{"compound": "orthorhombic perovskite CeMnO₃", "method": "r²SCAN", "net spin moment [μB per atom]": 1.00}
{"compound": "Br4 I2 Mn1 Tc1", "space_group": "P1, no. 1", "method": "r2SCAN+U", "remark": "the magnetic order is undecided", "net spin moment [μB per atom]": 0.00}
{"compound": "Ca5PtCd2", "space_group": "Fmmm", "method": "r²SCAN", "net spin moment [μB per atom]": 0.00}
{"compound": "H6 O10 S2 Sr1", "space_group": "P3̄, no. 147", "method": "r2SCAN+rVV10", "net spin moment [μB per atom]": 0.00}
{"compound": "MgZn3Te4", "space_group": "P-4m2", "method": "r2SCAN+rVV10", "net spin moment [μB per atom]": 0.00}
{"compound": "B12 Fe3 Pr2", "space_group": "Pmm2, no. 25", "method": "PBE", "remark": "4f moments left out", "net spin moment [μB per atom]": 0.00}
{"compound": "B1 Ca2 Cl1 N2", "space_group": "R3̄m, no. 166", "method": "HSE06", "net spin moment [μB per atom]": 0.00}
{"compound": "RbGdPt6Be2", "space_group": "P6/mmm", "method": "r²SCAN", "net spin moment [μB per atom]": 0.71}